- isolated neutral Mg–Re diatomic system, lowest state found, head-on (180° c.m. scattering), c.m. energies: scalar-relativistic CCSD(T) (remark: not checked against measurements; lacks spin-orbit coupling, which matters here; less sure, as one determinant describes the pair poorly) turning-point distance for a collision energy of 1 eV 2.351 Å
- an isolated pair of neutral Be and Y atoms, lowest electronic state found, head-on collision, by centre-of-mass energy: scalar-relativistic CCSD(T) (remark: not checked against measurements) turning-point distance for a collision energy of 1 eV 2.045 Å, turning-point distance for a collision energy of 30 eV 1.066 Å, turning-point distance for a collision energy of 100 eV 0.782 Å, turning-point distance for a collision energy of 300 eV 0.544 Å, turning-point distance for a collision energy of 1000 eV 0.3472 Å, turning-point distance for a collision energy of 3000 eV 0.2035 Å
- isolated neutral F–Xe diatomic system, lowest state found, head-on (180° c.m. scattering), c.m. energies: scalar-relativistic Hartree-Fock (remark: not checked against measurements) turning-point distance for a collision energy of 3 eV 1.789 Å, turning-point distance for a collision energy of 10 eV 1.455 Å, turning-point distance for a collision energy of 30 eV 1.209 Å, turning-point distance for a collision energy of 100 eV 0.961 Å, turning-point distance for a collision energy of 300 eV 0.728 Å, turning-point distance for a collision energy of 1000 eV 0.4927 Å
- an isolated pair of neutral Ne and Pt atoms, lowest electronic state found, head-on collision, by centre-of-mass energy: scalar-relativistic MP2 (remark: not checked against measurements) turning-point distance for a collision energy of 300 eV 0.740 Å, turning-point distance for a collision energy of 1000 eV 0.524 Å, turning-point distance for a collision energy of 3000 eV 0.3583 Å
- isolated neutral C–Sb diatomic system, lowest state found, head-on (180° c.m. scattering), c.m. energies: scalar-relativistic ωB97M-V (remark: not checked against measurements) turning-point distance for a collision energy of 1 eV 1.498 Å, turning-point distance for a collision energy of 3 eV 1.441 Å, turning-point distance for a collision energy of 10 eV 1.313 Å, turning-point distance for a collision energy of 30 eV 1.128 Å, turning-point distance for a collision energy of 100 eV 0.868 Å, turning-point distance for a collision energy of 300 eV 0.642 Å
- an isolated pair of neutral K and Cd atoms, lowest electronic state found, head-on collision, by centre-of-mass energy: scalar-relativistic PBE0 (remark: not checked against measurements) turning-point distance for a collision energy of 1 eV 2.580 Å, turning-point distance for a collision energy of 3 eV 2.192 Å, turning-point distance for a collision energy of 10 eV 1.747 Å, turning-point distance for a collision energy of 30 eV 1.409 Å, turning-point distance for a collision energy of 100 eV 1.080 Å, turning-point distance for a collision energy of 300 eV 0.822 Å
- isolated neutral Ca–Lu diatomic system, lowest state found, head-on (180° c.m. scattering), c.m. energies: scalar-relativistic CCSD(T) (remark: not checked against measurements) turning-point distance for a collision energy of 10 eV 1.733 Å, turning-point distance for a collision energy of 30 eV 1.403 Å, turning-point distance for a collision energy of 100 eV 1.081 Å, turning-point distance for a collision energy of 300 eV 0.835 Å, turning-point distance for a collision energy of 1000 eV 0.601 Å
- isolated neutral Ca–W diatomic system, lowest state found, head-on (180° c.m. scattering), c.m. energies: scalar-relativistic LDA (remark: not checked against measurements) turning-point distance for a collision energy of 300 eV 0.838 Å, turning-point distance for a collision energy of 1000 eV 0.610 Å, turning-point distance for a collision energy of 3000 eV 0.4346 Å
- isolated neutral Na–Au diatomic system, lowest state found, head-on (180° c.m. scattering), c.m. energies: scalar-relativistic CCSD(T) (remark: not checked against measurements; less sure, as one determinant describes the pair poorly) turning-point distance for a collision energy of 30 eV 1.290 Å
- isolated neutral N–Nb diatomic system, lowest state found, head-on (180° c.m. scattering), c.m. energies: scalar-relativistic CCSD(T) (remark: not checked against measurements; less sure, as one determinant describes the pair poorly) turning-point distance for a collision energy of 100 eV 0.821 Å
- an isolated pair of neutral Si and Pd atoms, lowest electronic state found, head-on collision, by centre-of-mass energy: scalar-relativistic PBE0 (remark: not checked against measurements) turning-point distance for a collision energy of 1000 eV 0.531 Å, turning-point distance for a collision energy of 3000 eV 0.3609 Å
- isolated neutral Be–Hg diatomic system, lowest state found, head-on (180° c.m. scattering), c.m. energies: scalar-relativistic ωB97M-V (remark: not checked against measurements) turning-point distance for a collision energy of 1000 eV 0.4004 Å, turning-point distance for a collision energy of 3000 eV 0.256 Å
- isolated neutral Be–Lu diatomic system, lowest state found, head-on (180° c.m. scattering), c.m. energies: scalar-relativistic Hartree-Fock (remark: not checked against measurements) turning-point distance for a collision energy of 1000 eV 0.3813 Å, turning-point distance for a collision energy of 3000 eV 0.244 Å
- isolated neutral Al–Ge diatomic system, lowest state found, head-on (180° c.m. scattering), c.m. energies: scalar-relativistic MP2 (remark: not checked against measurements) turning-point distance for a collision energy of 1000 eV 0.4677 Å, turning-point distance for a collision energy of 3000 eV 0.3106 Å
- isolated neutral Mn–Y diatomic system, lowest state found, head-on (180° c.m. scattering), c.m. energies: scalar-relativistic ωB97M-V (remark: not checked against measurements) turning-point distance for a collision energy of 1000 eV 0.582 Å, turning-point distance for a collision energy of 3000 eV 0.4027 Å
- an isolated pair of neutral V and Hf atoms, lowest electronic state found, head-on collision, by centre-of-mass energy: scalar-relativistic PBE0 (remark: not checked against measurements) turning-point distance for a collision energy of 300 eV 0.833 Å, turning-point distance for a collision energy of 1000 eV 0.619 Å, turning-point distance for a collision energy of 3000 eV 0.4451 Å
- an isolated pair of neutral Si atoms, lowest electronic state found, head-on collision, by centre-of-mass energy: scalar-relativistic LDA (remark: not checked against measurements) turning-point distance for a collision energy of 1000 eV 0.3907 Å, turning-point distance for a collision energy of 3000 eV 0.2382 Å
- isolated neutral Si–Br diatomic system, lowest state found, head-on (180° c.m. scattering), c.m. energies: scalar-relativistic CCSD(T) (remark: not checked against measurements) turning-point distance for a collision energy of 1 eV 1.692 Å, turning-point distance for a collision energy of 3 eV 1.627 Å, turning-point distance for a collision energy of 10 eV 1.480 Å, turning-point distance for a collision energy of 30 eV 1.273 Å, turning-point distance for a collision energy of 100 eV 0.982 Å, turning-point distance for a collision energy of 300 eV 0.723 Å
- an isolated pair of neutral Ar and Tl atoms, lowest electronic state found, head-on collision, by centre-of-mass energy: scalar-relativistic MP2 (remark: not checked against measurements) turning-point distance for a collision energy of 300 eV 0.873 Å, turning-point distance for a collision energy of 1000 eV 0.630 Å
- isolated neutral Zr–Pb diatomic system, lowest state found, head-on (180° c.m. scattering), c.m. energies: scalar-relativistic PBE0 (remark: not checked against measurements) turning-point distance for a collision energy of 300 eV 0.991 Å, turning-point distance for a collision energy of 1000 eV 0.740 Å, turning-point distance for a collision energy of 3000 eV 0.538 Å
- isolated neutral Na–Os diatomic system, lowest state found, head-on (180° c.m. scattering), c.m. energies: scalar-relativistic ωB97M-V (remark: not checked against measurements) turning-point distance for a collision energy of 300 eV 0.751 Å, turning-point distance for a collision energy of 1000 eV 0.532 Å, turning-point distance for a collision energy of 3000 eV 0.3662 Å
- an isolated pair of neutral F and Ga atoms, lowest electronic state found, head-on collision, by centre-of-mass energy: scalar-relativistic r²SCAN (remark: not checked against measurements) turning-point distance for a collision energy of 1 eV 1.294 Å, turning-point distance for a collision energy of 3 eV 1.256 Å, turning-point distance for a collision energy of 10 eV 1.164 Å, turning-point distance for a collision energy of 30 eV 1.024 Å, turning-point distance for a collision energy of 100 eV 0.820 Å, turning-point distance for a collision energy of 300 eV 0.604 Å
- an isolated pair of neutral He and Kr atoms, lowest electronic state found, head-on collision, by centre-of-mass energy: scalar-relativistic Hartree-Fock (remark: the same calculation in r2SCAN missed its lab check on noble gases' repulsion below 80 eV) turning-point distance for a collision energy of 1 eV 2.031 Å, turning-point distance for a collision energy of 3 eV 1.705 Å, turning-point distance for a collision energy of 10 eV 1.327 Å, turning-point distance for a collision energy of 30 eV 0.954 Å, turning-point distance for a collision energy of 100 eV 0.634 Å, turning-point distance for a collision energy of 300 eV 0.4211 Å
- isolated neutral P–Fe diatomic system, lowest state found, head-on (180° c.m. scattering), c.m. energies: scalar-relativistic PBE0 (remark: not checked against measurements) turning-point distance for a collision energy of 1000 eV 0.4596 Å, turning-point distance for a collision energy of 3000 eV 0.3046 Å
- isolated neutral Ge–Sb diatomic system, lowest state found, head-on (180° c.m. scattering), c.m. energies: scalar-relativistic PBE0 (remark: not checked against measurements) turning-point distance for a collision energy of 1000 eV 0.652 Å, turning-point distance for a collision energy of 3000 eV 0.4643 Å
- isolated neutral Ga–Se diatomic system, lowest state found, head-on (180° c.m. scattering), c.m. energies: scalar-relativistic Hartree-Fock (remark: not checked against measurements) turning-point distance for a collision energy of 1000 eV 0.588 Å, turning-point distance for a collision energy of 3000 eV 0.4095 Å
- isolated neutral C–Nb diatomic system, lowest state found, head-on (180° c.m. scattering), c.m. energies: scalar-relativistic ωB97M-V (remark: not checked against measurements) turning-point distance for a collision energy of 1000 eV 0.3988 Å, turning-point distance for a collision energy of 3000 eV 0.2541 Å
- isolated neutral Al–Zn diatomic system, lowest state found, head-on (180° c.m. scattering), c.m. energies: scalar-relativistic Hartree-Fock (remark: not checked against measurements) turning-point distance for a collision energy of 1 eV 2.185 Å, turning-point distance for a collision energy of 3 eV 1.873 Å, turning-point distance for a collision energy of 10 eV 1.491 Å, turning-point distance for a collision energy of 30 eV 1.171 Å, turning-point distance for a collision energy of 100 eV 0.892 Å, turning-point distance for a collision energy of 300 eV 0.681 Å
- isolated neutral O–V diatomic system, lowest state found, head-on (180° c.m. scattering), c.m. energies: scalar-relativistic MP2 (remark: not checked against measurements) turning-point distance for a collision energy of 1 eV 1.178 Å, turning-point distance for a collision energy of 3 eV 1.145 Å, turning-point distance for a collision energy of 10 eV 1.058 Å, turning-point distance for a collision energy of 30 eV 0.915 Å, turning-point distance for a collision energy of 100 eV 0.725 Å, turning-point distance for a collision energy of 300 eV 0.554 Å
- isolated neutral Rh–Ag diatomic system, lowest state found, head-on (180° c.m. scattering), c.m. energies: scalar-relativistic MP2 (remark: not checked against measurements) turning-point distance for a collision energy of 1000 eV 0.699 Å, turning-point distance for a collision energy of 3000 eV 0.502 Å
- isolated neutral Cr–In diatomic system, lowest state found, head-on (180° c.m. scattering), c.m. energies: scalar-relativistic Hartree-Fock (remark: not checked against measurements) turning-point distance for a collision energy of 1 eV 2.298 Å, turning-point distance for a collision energy of 3 eV 2.045 Å, turning-point distance for a collision energy of 10 eV 1.725 Å, turning-point distance for a collision energy of 30 eV 1.427 Å, turning-point distance for a collision energy of 100 eV 1.117 Å, turning-point distance for a collision energy of 300 eV 0.842 Å
- isolated neutral Ne–As diatomic system, lowest state found, head-on (180° c.m. scattering), c.m. energies: scalar-relativistic ωB97M-V (remark: not checked against measurements) turning-point distance for a collision energy of 1000 eV 0.4351 Å, turning-point distance for a collision energy of 3000 eV 0.2854 Å